DFT results

According to r2SCAN, Y2Si3O9 in P63/mcm has a low-frequency dielectric constant of 7.8. According to r2SCAN, ordered Hg0.2Cd0.8S in R3m has a B0 of 60 GPa. According to r2SCAN, the (110) surface plane of BeAl2SiN4 in Pmn21 has a surface energy γ of 2.15 J m⁻². When Sr3AlSb3 (Cmce) is measured, the band gap is 0.7 eV. At the HSE06 level, Sr3AlSb3 in Cmce shows a theoretical smallest valence-to-conduction band separation at the same k-point of 1.03 eV. At the r2SCAN level, the (111) surface plane of ordered Hf0.875Ti0.125O2 in P-1 shows an E_vac − E_CBM (semilocal DFT) of 3.83 eV and an ionisation potential from a semi-local functional of 7.22 eV. According to vdW-DF3-opt2, InGa2Te3 in C2/m has a net spin moment of 0.00 μB per atom. According to r2SCAN+rVV10, RbErZnTe3 in Cmcm has a mass density of 5.79 g/cc and an energy relative to competing phases of -7 meV atom⁻¹. According to r2SCAN+rVV10, Zr6Ru7Al16 in Fm-3m has a shear modulus of elasticity of 78 GPa and an elastic modulus (E) of 201 GPa. According to r2SCAN, the (102) surface of YCuOSe in P4/nmm has a surface energy γ of 0.67 J m⁻². According to HSE06 with spin-orbit coupling where it matters, at 300 K, Ge in P43212 has a HSE06 hole DOS mass of 1.59 mₑ. At the r2SCAN with spin-orbit coupling level, CsCd(NO3)Br2 in P63/mmc shows a r2SCAN Rashba fraction of the CBM spin texture of 0.00 % and a valence-band-edge valley splitting calculated with r²SCAN of 0.000 meV. According to r2SCAN, two-layer pseudowollastonite (CaSiO3) has a shear modulus of elasticity of 51 GPa and an elastic modulus (E) of 129 GPa. At the r2SCAN level, neutral Vac_O in SrPbGeO4 in P212121 (O-rich conditions) shows a formation energy E_f of 3.83 eV. According to r2SCAN, Ti5Al2Sn in Fmmm has a shear modulus of elasticity of 61 GPa and an elastic modulus (E) of 155 GPa. According to HSE06, ordered Sr0.5Ca0.5O in R-3m has a theoretical smallest valence-to-conduction band separation at the same k-point of 5.19 eV, a theoretical Eg^SOC of 4.93 eV, a mass density of 4.30 g/cc and an energy relative to competing phases of 27 meV atom⁻¹. At the r2SCAN level, BaLaAlO4 in P212121 shows a V/N of 14.9 A^3/atom. According to r2SCAN, CaTiO3 in R-3 has a net spin moment of 0.00 μB per atom. At the r2SCAN+rVV10 level, the (114) surface plane of AgCu2SbTe4 in I-42m shows a surface energy γ of 0.45 J m⁻². At the r2SCAN+rVV10 level, 1T-TiSe2 shows an interlayer slip barrier per unit area of 3.04 meV Å⁻² and an interlayer slip barrier (harder-to-shear interface if there are two) of 3.04 meV Å⁻². At the r2SCAN+U level, V3BO6 in Pnma shows a net spin moment of 0.60 μB per atom. According to r2SCAN, GdMg2Rh in Cmcm (remark: the magnetic order is undecided) has a net spin moment of 0.00 μB per atom. At the r2SCAN+rVV10 level, BiI3-type VBr3 shows a layer exfoliation energy of 13.3 meV Å⁻² and an E_exf (no vdW term) of 2.28 meV Å⁻². At the the study of doping limits (r2SCAN, against HSE06's band edges) level, In2Ga4O9 in C2/m shows a lowest Fermi level attainable by p-type doping, referenced to the VBM of 0.84 eV and an EC − EF at the n-type doping limit of -1.46 eV. At the r2SCAN+rVV10 level, ordered Mg0.25Cd0.25Zn0.5S in I-42m shows an energy separation to the next conduction band at the CBM of 1.21 eV, a smallest energy separation to the next band among states near the valence band maximum of 0.00 eV, a smallest principal effective mass of holes of 0.96 mₑ, a highest hole effective mass in any crystal direction of 1.03 mₑ, an abs(Ev↑ − Ev↓) of 0.00 eV and a splitting between the top two valence bands at the VBM of 0.00 eV. In the lab, LaLuO3 (Pnma) shows an optical gap of 5.6 eV (perovskite). According to HSE06, LaLuO3 in Pnma has a theoretical E_gap of 6.36 eV. At the r2SCAN level, the (121) surface plane of Mg4In in I4/m (remark: on (121), next to Mg) shows a dissociation barrier of adsorbed NH3 (r2SCAN) of 1.49 eV, a r2SCAN activation energy for NH3 dissociation from the gas phase of 0.84 eV, a DFT-r2SCAN energy of side-by-side NH3 dissociation products of -1.04 eV and an ETS for NH3 dissociation in r2SCAN of 0.842 eV. At the r2SCAN level, ordered Sn0.25Ge0.75 in P-4m2 shows an enthalpy of formation of 0.05 eV per atom. At the r2SCAN level, FeIn2 in P4/mmm shows a maximum atomic magnetic moment μ_max of 2.75 Bohr magnetons, a magnetisation μ0M of 0.00 T, an unsigned degree of spin polarisation at EF of 0.00 % and an energy advantage of parallel spin alignment over the best alternative arrangement of -63 meV per magnetic atom. According to HSE06, CuGaOS in P21/c has a theoretical smallest valence-to-conduction band separation at the same k-point of 1.34 eV and a theoretical Eg^SOC of 1.33 eV. According to HSE06, RbY2AgS4 in Cmcm has a theoretical smallest valence-to-conduction band separation at the same k-point of 2.38 eV and a theoretical Eg^SOC of 2.25 eV. At the r2SCAN level, CaRu2B2C in I4/mmm shows an enthalpy of formation of -0.16 eV per atom. At the r2SCAN level, the (10-10) surface plane of Ti3Se4 in P63/m shows a surface energy γ of 0.62 J m⁻².